Computed values

Task: estimate the r2SCAN result for BaPb(SO$_{4}$)$_{2}$ (Pmc2$_{1}$).
Answer: average electron effective mass 1.10 m_e

Task: estimate the r2SCAN result for Ca$_{4}$Pt$_{3}$Ag (R-3m).
Answer: density of states at the Fermi level with spin-orbit coupling 0.24 per eV per atom